Computed values

Li2GeMoN4 (space group I-4) by DFT-r2SCAN => shortest Ge–N distance 1.85 Å, shortest Mo–N distance 1.85 Å, shortest Li–N distance 2.10 Å
Cs2TeI4Cl2 (space group I4/mmm) by r2SCAN+rVV10 => shortest Te–Cl distance 2.56 Å, shortest Te–I distance 2.95 Å, shortest Cs–I distance 3.97 Å